Computed values

* wurtzite ZnO (space group P63mc), Na on Zn's site, charge -1, no free-carrier scattering, 1e20 defects/cm³, averaged over directions: PBEsol (partly with r²SCAN force constants) + T-matrix and Boltzmann transport (remark: the same calculation in r2SCAN missed its lab check on dopants that give free carriers; the defect's scattering is probably a little low) lattice thermal conductivity reduction at 300 K 17 %, additional thermal resistivity at 300 K 4.3 m K/kW
* zinc-blende GaSb (space group F-43m), Si on Ga's site, charge +1, no free-carrier scattering, 1e20 defects/cm³: PBEsol (partly with r²SCAN force constants) + T-matrix and Boltzmann transport (remark: the same calculation in r2SCAN missed its lab check on dopants that give free carriers; the defect's scattering is probably a little low; the host's gap nearly or wholly closes in this functional) lattice thermal conductivity reduction at 300 K 16 %, additional thermal resistivity at 300 K 6.2 m K/kW
* aluminum arsenide, Ni in an interstitial position (Ni(i)), neutral, 1e20 defects/cm³: r²SCAN + T-matrix and Boltzmann transport (remark: this method missed its lab check) lattice thermal conductivity reduction at 300 K 63 %, additional thermal resistivity at 300 K 17 m K/kW
* α-alumina (space group R-3c, #167), Pd-for-Al substitution (Pd(Al)), charge +1, no free-carrier scattering, 1e20 defects/cm³, averaged over directions: r²SCAN + T-matrix and Boltzmann transport (remark: this method missed its lab check on dopants that give free carriers; the defect's scattering is probably a little low) lattice thermal conductivity reduction at 300 K 21 %, additional thermal resistivity at 300 K 6.9 m K/kW
* boron nitride (space group F-43m, #216), O in an interstitial position (O(i)), charge +1, 1 unpaired electron, no free-carrier scattering, 1e20 defects/cm³: r²SCAN + T-matrix and Boltzmann transport (remark: this method missed its lab check on dopants that give free carriers; the defect's scattering is probably a little low; leaves out scattering by the defect's spin or reorientation) lattice thermal conductivity reduction at 300 K 46 %, additional thermal resistivity at 300 K 1.0 m K/kW
* monoclinic gallium oxide, C-for-O substitution (C(O)), threefold (two tetrahedral Ga neighbors) O site, neutral, C relaxed off the site, 1e20 defects/cm³, averaged over directions: HSE06 (partly with r²SCAN force constants) + T-matrix and Boltzmann transport (remark: the same calculation in r2SCAN missed its lab check; probably a little high, from the phonon mesh) lattice thermal conductivity reduction at 300 K 10 %, additional thermal resistivity at 300 K 6.8 m K/kW
* cubic diamond (carbon), substitutional Zn (Zn(C)), charge +1, 3 unpaired electrons, no free-carrier scattering, 1e20 defects/cm³: PBEsol (partly with r²SCAN force constants) + T-matrix and Boltzmann transport (remark: the same calculation in r2SCAN missed its lab check on dopants that give free carriers; leaves out scattering by the defect's spin or reorientation; from a small supercell, whose images affect the defect strongly) lattice thermal conductivity reduction at 300 K 74 %, additional thermal resistivity at 300 K 1.3 m K/kW
* gallium phosphide, B-for-Ga substitution (B(Ga)), neutral, 1e20 defects/cm³: r²SCAN + T-matrix and Boltzmann transport (remark: this method missed its lab check) lattice thermal conductivity reduction at 300 K 41 %, additional thermal resistivity at 300 K 6.8 m K/kW
* beta-silicon nitride, Cr-for-Si substitution (Cr(Si)), neutral, 2 unpaired electrons, 1e20 defects/cm³, averaged over directions: HSE06 (partly with r²SCAN force constants) + T-matrix and Boltzmann transport (remark: the same calculation in r2SCAN missed its lab check; leaves out scattering by the defect's spin or reorientation; this method makes the pure crystal's conductivity far too high; a defect's relative effect may be much too large) lattice thermal conductivity reduction at 300 K 47 %
* 4H-SiC (space group P63mc), Cr on C's site, 4H polytype, quasi-cubic (k) C site, charge +1, 3 unpaired electrons, Cr relaxed off the site, like an interstitial beside a vacancy, no free-carrier scattering, 1e20 defects/cm³, averaged over directions: r²SCAN + T-matrix and Boltzmann transport (remark: this method missed its lab check on dopants that give free carriers; the defect's scattering is probably a little low; leaves out scattering by the defect's spin or reorientation) lattice thermal conductivity reduction at 300 K 64 %, additional thermal resistivity at 300 K 4.2 m K/kW
* diamond cubic Si (space group Fd-3m), interstitial Ar, neutral, 1e20 defects/cm³: HSE06 (partly with r²SCAN force constants) + T-matrix and Boltzmann transport (remark: the same calculation in r2SCAN missed its lab check) lattice thermal conductivity reduction at 300 K 46 %, additional thermal resistivity at 300 K 5.0 m K/kW
* indium phosphide, Sb-for-In substitution (Sb(In)), neutral, 1e20 defects/cm³: r²SCAN + T-matrix and Boltzmann transport (remark: this method missed its lab check) lattice thermal conductivity reduction at 300 K 73 %, additional thermal resistivity at 300 K 43 m K/kW
* gallium arsenide, Li-for-Ga substitution (Li(Ga)), charge -2, no free-carrier scattering, 1e20 defects/cm³: PBEsol (partly with r²SCAN force constants) + T-matrix and Boltzmann transport (remark: the same calculation in r2SCAN missed its lab check on dopants that give free carriers; the defect's scattering is probably a little low; the change in the bonds probably reaches beyond the atoms calculated; from a small supercell, whose images affect the defect strongly) lattice thermal conductivity reduction at 300 K 45 %, additional thermal resistivity at 300 K 23 m K/kW
* magnesium oxide, Sr-for-Mg substitution (Sr(Mg)), neutral, 1e20 defects/cm³: PBEsol (partly with r²SCAN force constants) + T-matrix and Boltzmann transport (remark: the same calculation in r2SCAN missed its lab check) lattice thermal conductivity reduction at 300 K 28 %, additional thermal resistivity at 300 K 7.0 m K/kW
* zinc selenide, Be-for-Zn substitution (Be(Zn)), neutral, 1e20 defects/cm³: PBEsol (partly with r²SCAN force constants) + T-matrix and Boltzmann transport (remark: the same calculation in r2SCAN missed its lab check; a lower structure may have been missed; this charge state may not be the stable one) lattice thermal conductivity reduction at 300 K 13 %, additional thermal resistivity at 300 K 8.1 m K/kW
* aluminum antimonide, vacancy on the Sb sublattice, charge +3, no free-carrier scattering, 1e20 defects/cm³: r²SCAN + T-matrix and Boltzmann transport (remark: this method missed its lab check on dopants that give free carriers; the defect's scattering is probably a little low; a lower structure may have been missed; this charge state may not be the stable one) lattice thermal conductivity reduction at 300 K 79 %, additional thermal resistivity at 300 K 62 m K/kW